Calculated properties

SrRhNiGa2 (I-4m2)
functional: PET-OMat-S (machine-learned potential)
lowest optical phonon at the zone centre (negative if imaginary): 104.3 cm⁻¹

AlIn3Pd4 (P4/mmm)
functional: SevenNet-0 (machine-learned potential)
lowest optical phonon at the zone centre (negative if imaginary): 41.34 cm⁻¹

Zn2IrSr (P6_3/mmc)
functional: DFT-PBEsol
lowest optical phonon at the zone centre (negative if imaginary): 35.31 cm⁻¹

Nb2Ta2CN (P3m1)
functional: DFT-PBEsol
lowest optical phonon at the zone centre (negative if imaginary): 73.70 cm⁻¹

FeMnTa2 (P4/mmm)
functional: MACE-MPA-0 (machine-learned potential)
lowest optical phonon at the zone centre (negative if imaginary): 97.44 cm⁻¹

W2S3Te (P2/m)
functional: PET-OMat-S+D3(BJ) (machine-learned potential)
lowest optical phonon at the zone centre (negative if imaginary): 21.62 cm⁻¹

In2Ag3Au8 (Cmmm)
functional: DFT-r2SCAN
lowest optical phonon at the zone centre (negative if imaginary): 38.45 cm⁻¹

GaZn2NO2 (Cmc2_1)
functional: DFT-PBEsol
lowest optical phonon at the zone centre (negative if imaginary): 102.4 cm⁻¹

Rh2Cr (I4/mmm)
functional: PET-OMat-S (machine-learned potential)
lowest optical phonon at the zone centre (negative if imaginary): 128.0 cm⁻¹

AgV3S6 (R-3)
functional: PET-OMat-S (machine-learned potential)
lowest optical phonon at the zone centre (negative if imaginary): 45.30 cm⁻¹

ZrLu2O5 (Cmcm)
functional: SevenNet-l3i5 (machine-learned potential)
lowest optical phonon at the zone centre (negative if imaginary): 79.45 cm⁻¹

Hf6MoAl (I4/mmm)
functional: MACE-MPA-0 (machine-learned potential)
lowest optical phonon at the zone centre (negative if imaginary): 66.64 cm⁻¹

PtTa (P4/nmm)
functional: EAM (force field)
remark: doubtful: it relaxed to a cell whose proportions differ from the given one's by over 8%
lowest optical phonon at the zone centre (negative if imaginary): 91.37 cm⁻¹

YCuS2 (P3m1)
functional: SevenNet-l3i5+D3(BJ) (machine-learned potential)
lowest optical phonon at the zone centre (negative if imaginary): 90.95 cm⁻¹

ZnAgSrSi2 (I-4m2)
functional: DFT-PBEsol
lowest optical phonon at the zone centre (negative if imaginary): 82.70 cm⁻¹

CoSrO6At (P312)
functional: PET-MAD-S 1.6 (machine-learned potential)
lowest optical phonon at the zone centre (negative if imaginary): 122.0 cm⁻¹

In2BaTe4 (P4/nbm)
functional: DFT-PBEsol
lowest optical phonon at the zone centre (negative if imaginary): 29.32 cm⁻¹

Nb3HfC2N2 (Cm)
functional: PET-MAD-S 1.6 (machine-learned potential)
lowest optical phonon at the zone centre (negative if imaginary): 150.3 cm⁻¹

SnZrS2Se2 (Pmn2_1)
functional: PET-OMat-S+D3(BJ) (machine-learned potential)
lowest optical phonon at the zone centre (negative if imaginary): 24.22 cm⁻¹

CrCu2S4 (P-42m)
functional: rVV10
lowest optical phonon at the zone centre (negative if imaginary): 89.93 cm⁻¹

Tl2S2Te (Cmc2_1)
functional: DFT-PBEsol
lowest optical phonon at the zone centre (negative if imaginary): 26.90 cm⁻¹

AlTlPo2 (I4/mcm)
functional: PET-MAD-S 1.6 (machine-learned potential)
lowest optical phonon at the zone centre (negative if imaginary): 19.02 cm⁻¹

CsHgBiF6 (P312)
functional: PET-MAD-S 1.6 (machine-learned potential)
lowest optical phonon at the zone centre (negative if imaginary): -26.75 cm⁻¹

Cu3Ag2Pt (Pmmm)
functional: DFT-PBEsol
lowest optical phonon at the zone centre (negative if imaginary): 63.86 cm⁻¹

Pd2GeSi (P4mm)
functional: PET-MAD-S 1.6 (machine-learned potential)
lowest optical phonon at the zone centre (negative if imaginary): 86.05 cm⁻¹

Sn4CdSe5 (I4/m)
functional: PET-MAD-S 1.6 (machine-learned potential)
lowest optical phonon at the zone centre (negative if imaginary): -44.21 cm⁻¹

Cu2Pt3 (P-3m1)
functional: DFT-PBEsol
lowest optical phonon at the zone centre (negative if imaginary): 40.04 cm⁻¹

NaH2I (P2_1/m)
functional: DFT (LDA)
lowest optical phonon at the zone centre (negative if imaginary): -132.4 cm⁻¹

Nb4V2C3 (P31m)
functional: MACE-MPA-0 (machine-learned potential)
lowest optical phonon at the zone centre (negative if imaginary): 153.8 cm⁻¹

SnCu2Sr (R-3m)
functional: DFT-PBEsol
lowest optical phonon at the zone centre (negative if imaginary): 56.54 cm⁻¹

Pd2PtZr (Cmcm)
functional: EAM (force field)
lowest optical phonon at the zone centre (negative if imaginary): 32.03 cm⁻¹

AlCu2Zr5 (I4/mmm)
functional: PET-MAD-S 1.6 (machine-learned potential)
lowest optical phonon at the zone centre (negative if imaginary): 64.72 cm⁻¹